{"compound": "carbon substituted for silicon near the interface of SiO₂ with the (112̄0) face of 4H-SiC", "system": "3-C, 1-O bonded site in 4H-SiC, 0.9 Å from interface 1", "method": "HSE06", "remark": "one site in one model; this method missed its lab check", "C1̄3 isotropic hyperfine constant (A_iso) on the maximum-spin atom, charge state +1 [MHz]": 75.3}
{"compound": "amorphous Ga-Zn-O with Ga:Zn = 1:5", "system": "O atom (bonded to 1 Ga and 3 Zn at 1.84 to 2.37 Å), defect-free, melt-quenched sample 3", "method": "HSE06 on r²SCAN geometries", "remark": "such values missed their lab check; a learned potential made the glass", "¹⁷O quadrupole coupling C_Q (eQV_zz/h) [MHz]": 3.42}
{"compound": "amorphous Ga-Zn-O with Ga:Zn = 1:2", "system": "Zn atom (bonded to 4 O; 3.44 Å from the defect) at interstitial H (charge +1; as a hydroxyl; nearest metals Ga at 2.4 Å, Zn at 2.5 Å, Zn at 2.6 Å, Zn at 2.8 Å and Ga at 2.9 Å)", "method": "r²SCAN", "remark": "such values missed their lab check; a learned potential made the glass; includes a lasting rearrangement of the glass", "electric quadrupole interaction constant C_Q(⁶⁷Zn) [MHz]": 45.4, "η (EFG)": 0.45}
{"compound": "β-Si₃N₄(0001) with 6.0 × 10¹⁴ NH₂/cm² and 6.0 × 10¹⁴ NH/cm²", "system": "etch step (*N)2SiF2 + SF4(g) → (*N)SiF3 + *N(SF3) (SF4 breaking the Si-N back bond; once the site has reacted with 1 HF; the site also has a dative bond to *NH2), 1.50 nm² surface cell", "method": "r²SCAN+rVV10", "remark": "charges from the smooth valence density", "total Bader charge of the atoms that came from the gas (after the step, with any gaseous product gone) [e]": -0.65}
{"compound": "reaction of SnCl₄ with Si₂Cl₆ to form Sn(SiCl₃)Cl₃ and SiCl₄ in the gas phase", "method": "ωB97X-D3(BJ)", "molar reaction entropy ΔrS at T = 298 K and p = 1 bar [J/(mol K)]": 5.9, "ΔZPE_rxn [kJ/mol]": 0.3}
{"compound": "clean RuAl(110)", "system": "ordered monolayer of the thiol C6H5F9S (R-SH → RS* + ½ H2, R = 1H,1H,2H,2H-perfluorohexyl)", "method": "r²SCAN+rVV10 on rev-vdW-DF2 geometries", "remark": "not checked against measurements; r2SCAN+rVV10's magnetism here may be an artefact; a small difference, which magnifies errors", "energy change per molecule added on taking the packing density from 2.28 to 2.66 per nm² (negative if energy is released) [eV]": -3.3, "energy change per molecule added on taking the packing density from 2.66 to 3.19 per nm² (negative if energy is released) [eV]": -3.1}
{"compound": "dicobalt hexacarbonyl tert-butylacetylene adsorbed on Ge(100)-(2×1), with one Cl on each dimer atom", "system": "intact molecule, surface coverage 0.78 nm^-2", "method": "RPBE-D3//r²SCAN+rVV10", "remark": "not checked against measurements", "E_ads (negative for stable adsorption) [eV]": -0.57}
{"compound": "amorphous HfO2 on amorphous InGa3Zn2O8", "system": "O atom (bonded to 1 H at 0.97 Å and 2 Ga at 1.83 to 1.99 Å; bonded to the added H; 3.1 Å into the amorphous InGa3Zn2O8 from the interface) at Sn on Ga's site with added H (charge +2; 2.3 Å into the amorphous InGa3Zn2O8 from the interface) in a stack", "method": "HSE06 ΔSCF", "remark": "atoms' shifts narrowly missed their lab check; one small model of the interface; includes a wider rearrangement of the stack; atoms move off their sites", "O 1s core-level shift relative to the same atom in the defect-free structure [eV]": 1.57}
{"compound": "free-standing (112) slab of tetragonal (P42/nmc) HfO₂ with 8 cation layers", "system": "top and bottom surfaces each with 3 O swapped for as many NH per 36 Å², Miller indices of the 3.6 × 3.6 × 5.2 Å cell", "method": "PBEsol on r²SCAN+rVV10 geometries", "remark": "not checked against measurements; the bare film is only metastable", "E_sub per O replaced by NH (referenced to the clean slab, NH₃ consumed, H₂O formed, negative if favored) [eV]": 0.712}
{"compound": "4H-SiC", "system": "C-site Cl complexed with Si-site Ga (ClC–GaSi), 4H polytype, charge +2, on the C site with 4 Si at 1.89 Å and the Si site with 4 C at 1.89 to 1.90 Å, atom: Cl with 3 Si at 2.25 to 2.32 Å and 1 Ga at 2.37 Å, part of the defect", "method": "r²SCAN", "net Bader charge on Cl in the ground state [e]": -0.89}
{"compound": "a single In adatom at a B step (with a triangular microfacet) of Pd(111)", "method": "transition-state theory on RPBE with PBEsol's prefactor", "remark": "the same calculation in r2SCAN+rVV10 missed its lab check on barriers; the slab's magnetism may be an artefact; the prefactor is assumed, and may be tenfold off", "per-path rate constant for interlayer exchange down the step at 25 °C [s⁻¹]": 3.3e+06, "per-path rate constant for interlayer exchange down the step at 100 °C [s⁻¹]": 4.5e+07, "per-path rate constant for interlayer exchange down the step at 250 °C [s⁻¹]": 8.7e+08, "per-path rate constant for interlayer exchange down the step at 400 °C [s⁻¹]": 4.5e+09}
{"compound": "gaseous BMe2(OtBu)", "system": "name: (tert-butoxy)dimethylborane", "method": "binary-encounter-Bethe (BEB) theory on Hartree-Fock orbitals with an ωB97M-V threshold", "remark": "this method missed its lab check", "maximum total electron-impact ionization cross section [Å²]": 19.2}
{"compound": "Pca21 Al:ZrO₂ (6.25% Al on the cation sublattice, 1.56% compensating V_O on the O sublattice, dopants filling adjacent (001) cation planes in sequence)", "system": "fully relaxed Zr₃₀Al₂O₆₃ supercell", "method": "r²SCAN", "remark": "not checked against measurements", "Hill bulk modulus, BH [GPa]": 180, "isotropic aggregate shear modulus, (GV + GR)/2 [GPa]": 89}
{"compound": "amorphous As2Se3", "system": "one CO2 molecule, at one cell's lowest site, centred 2.37 Å from the nearest atom of the undisturbed glass, closest contact O to As 2.97 Å, at rest", "method": "r²SCAN+rVV10", "remark": "a learned potential made the glass", "guest harm. vib. freq. (7th highest, glass fixed) [cm-1]": 120, "guest harm. vib. freq. (8th highest, glass fixed) [cm-1]": 100, "guest harm. vib. freq. (9th highest, glass fixed) [cm-1]": 70}
{"compound": "amorphous In-Ga-O with In:Ga = 1:5", "system": "O atom (bonded to 2 In and 1 Ga; 2.74 Å from the defect) at interstitial H (charge +1; as a hydroxyl; nearest metals Ga at 2.4 Å, Ga at 2.5 Å, Ga at 2.7 Å, Ga at 2.7 Å and In at 3.5 Å)", "method": "LAK on r²SCAN geometries", "remark": "such values missed their lab check; a learned potential made the glass; includes a lasting rearrangement of the glass", "¹⁷O quadrupole coupling C_Q (eQV_zz/h) [MHz]": 4.92}
{"compound": "oxygen vacancy near the HfO₂/Ge(001) interface", "system": "0.4 Å into the amorphous HfO2 from interface 1, the upper (001) face of Ge against HfO2, at a site bonded to 2 Ge + 1 Hf", "method": "HISS", "remark": "one site in one model; includes a wider rearrangement of the stack; the same calculation in HSE06 missed its lab check", "U_eff (q = -1) [eV]": -0.62}
{"compound": "adsorbed SiH₃SiHSiH₃ on the Ni-terminated δ-phase Ni₂Si(100) slab (lattice parameters b < a < c) with a preadsorbed CO coverage of 5.7 nm⁻²", "system": "surface cell area 1.05 nm²", "method": "RPBE//rev-vdW-DF2", "remark": "the same calculation in rev-vdW-DF2 missed its lab check on clean surfaces; the layer rearranges into a higher form than its reference, and a lower one may exist; an adsorbate has partly split; a bond is so stretched that an adsorbate may be little more than its pieces; an adsorbed state may be short-lived", "change in E_ads with respect to the pristine surface (positive = less strongly bound) [eV]": 2.60}
{"compound": "the aqueous cleavage of the Ga-N bond of Ga(OH)F(H2O)-NHGa(OH)2(H2O) (a cluster model of GaN) by HCl", "system": "3 further explicit waters, etchant at 1 mol/L, its parts already together, a path on which the metal first binds the new group", "method": "ωB97M-V/SMD//B3LYP-D4", "remark": "this method missed its lab check; includes the metal's uptake of water; the metal may hold too few waters; forms with a further bridge, which can be much lower, were left out", "free energy of the pre-reaction complex with respect to the isolated reactants at 25 °C [kJ/mol]": -40.0, "Gibbs energy of activation Δ‡G for TS1 measured from the isolated reactants (formation of the Ga-Cl bond, 25 °C) [kJ/mol]": -12.1, "Gibbs energy with respect to the infinitely separated reactants of the intermediate with the bond intact and a new group other than water coordinated to the metal at 25 °C [kJ/mol]": -44.7, "Gibbs free energy of TS2 (Ga–N bond cleavage) relative to the separated reactants at 25 °C [kJ/mol]": 10.6, "relative free energy of the product complex (PC) at 25 °C, with the sum of the isolated reactants set to zero [kJ/mol]": -57.8}
{"compound": "amorphous Ga-Zn oxide (Ga:Zn = 5:1)", "system": "O atom (neighbours Ga at 1.83 Å (which has 4 O), Ga at 1.91 Å (4 O), Zn at 2.00 Å (5 O); 2.59 Å from the defect) at an O vacancy (charge 0; the missing O was bonded to 3 Ga; nearest metals Ga at 1.5 Å, Ga at 1.8 Å, Ga at 2.4 Å, Zn at 3.2 Å and Ga at 3.5 Å)", "method": "r²SCAN ΔSCF", "remark": "not checked against measurements; a learned potential made the glass", "EB(O 1s) − ⟨EB(O 1s, defect-free film)⟩ [eV]": 0.27}
{"compound": "one Hf atom on free-standing monolayer 1H-MoS₂ with O substituting both S atoms of one column", "method": "rev-vdW-DF2 on r²SCAN+rVV10 geometries", "remark": "not checked against measurements; the atom pulls one of the sheet's from its place", "ΔE‡ for passage through the sheet, relative to the landing site [eV]": 3.31}
{"compound": "a single Mg adatom on Fe(100)", "method": "transition-state theory on RPBE", "remark": "the same calculation in r2SCAN+rVV10 missed its lab check on barriers; the prefactor is assumed, and may be tenfold off", "rate constant kex(25 °C) per path for exchange with a surface atom [s⁻¹]": 80, "rate constant kex(100 °C) per path for exchange with a surface atom [s⁻¹]": 11000, "rate constant kex(250 °C) per path for exchange with a surface atom [s⁻¹]": 3e+06, "rate constant kex(400 °C) per path for exchange with a surface atom [s⁻¹]": 6.7e+07}
{"compound": "zinc-blende GaAs", "space_group": "F-43m", "system": "Ti on Ga's site, charge 0, spin 1/2, about D2d symmetry", "method": "r²SCAN on HSE06 geometries", "N↑ − N↓ summed over all As atoms [electrons]": -0.03, "N↑ − N↓ summed over all Ga atoms [electrons]": 0.07, "N↑ − N↓ summed over all Ti atoms [electrons]": 0.96}
{"compound": "gaseous methyl isocyanide (CNMe)", "system": "C atom (bonded to 3 H and N), isolated molecule", "method": "CCSD(T) with a fixed core hole on r²SCAN+rVV10 geometries", "carbon 1s core-electron binding energy shift (ΔCEBE) from C bonded to 4 H in gaseous CH₄ [eV]": 2.56}
{"compound": "monoclinic (P21/c) HfO2 with Mg on 6.25% of the cation sites and Nb on 12.5% of the cation sites", "system": "stress-free, one quasi-random Hf26Nb4Mg2O64 cell", "method": "HSE06", "remark": "not checked against measurements", "orientationally averaged ε∞": 4.38}
{"compound": "an O vacancy near the interface of SiO2 on Si(110)", "system": "5.1 Å into the amorphous SiO2 from interface 1, at a site bonded to 2 Si, Fermi level at the VBM of Si, against O2 molecules", "method": "HSE06", "remark": "one site in one model; not checked against measurements", "ΔEf, charge state 0 [eV]": 5.45}
{"compound": "polar orthorhombic (Pca21) HfO₂ with Mg on 6.25% of the cation sites and compensating vacancies on 3.12% of the O sites", "system": "(001) thin film, in-plane biaxial strain -2%, one Hf₃₀Mg₂O₆₂ quasirandom supercell, homogeneous ferroelectric switching along the polar/spacer layer-exchange path", "method": "HSE06 on r²SCAN+rVV10 geometries", "calculated band gap (at the transition state) [eV]": 5.64}
{"compound": "amorphous In-Ga oxide (In:Ga = 2:1)", "system": "O atom (bonded to 3 In and 1 Ga; 2.53 Å from the defect) at an O vacancy holding one H (charge +1; as H on metal; the missing O was bonded to 4 In; nearest metals In at 2.0 Å, In at 2.3 Å, In at 2.4 Å, In at 2.5 Å and In at 3.3 Å)", "method": "r²SCAN", "remark": "such values missed their lab check; a learned potential made the glass; includes a lasting rearrangement of the glass", "¹⁷O quadrupole coupling C_Q (eQV_zz/h) [MHz]": -2.26, "η (EFG)": 0.45}
{"compound": "Ruddlesden-Popper-type Sr₅Ti₄O₁₃ with zirconium substituting for 1 of the titanium atoms in 2 formula units", "system": "stress-free, space group P1, the ideal Ruddlesden-Popper cell's axes a ≤ b", "method": "PBEsol", "remark": "not checked against measurements; functionals disagree on whether it's polar; the cell is polar, so this may be a frozen ferroelectric's response; includes local shifts around the defects", "P_ion (formal charges) [μC/cm²]": 2.8}
{"compound": "amorphous phase of HfAl₂O₅", "system": "reaction Hf-O + H2 → Hf-H + H-O of one molecule with one Hf-O bond, one representative scissile bond (2.11 Å), attacked Hf centre bound to 7 O, leaving-group O bound to 2 Al and 1 Hf at 100° and 101° to the scissile bond", "method": "PBE0-D3(BJ) on r²SCAN+rVV10 geometries", "remark": "the same calculation in r2SCAN+rVV10 missed its lab check on reaction energies; a learned potential made the glass; other bonds change too; the search is unsure in glasses with a metal; the attacked bond doesn't fully break", "ΔE_rxn (vs. free molecule + empty glass, negative = favourable) [eV]": 2.07}
{"compound": "SiH₄ on the Si-terminated PtSi(011) surface (axes b < a < c) with a precoverage of 10.1 F per nm²", "system": "surface cell area 1.58 nm²", "method": "r²SCAN+rVV10//rev-vdW-DF2", "remark": "the same calculation in rev-vdW-DF2 missed its lab check on clean surfaces; the surface itself rearranges; the layer rearranges into a lower form than its reference; an adsorbed state may be short-lived; it may split as it lands; the layer has a lower arrangement that the search missed; may include a further rebuilding of the surface", "adsorption energy (negative values indicate binding) [eV]": -0.15, "change in E_ads with respect to the pristine surface (positive = less strongly bound) [eV]": 0.09}
{"compound": "amorphous Ga2O3", "system": "O atom (bonded to 3 Ga; 3.95 Å from the defect) at interstitial H (charge +1; as a hydroxyl; nearest metals Ga at 2.4 Å, Ga at 2.5 Å, Ga at 3.0 Å, Ga at 3.1 Å and Ga at 3.2 Å)", "method": "HSE06 on r²SCAN geometries", "remark": "such values missed their lab check; a learned potential made the glass", "¹⁷O quadrupole coupling C_Q (eQV_zz/h) [MHz]": 7.25}
{"compound": "gas-phase dissociative ionization e⁻ + YCl2(NMe2) → YCl2 + NMe2⁺ (rearranged) + 2 e⁻", "method": "PBE0-D3(BJ)//ωB97X-D3(BJ)", "remark": "not checked against measurements", "thermochemical threshold at 0 K [eV]": 9.56}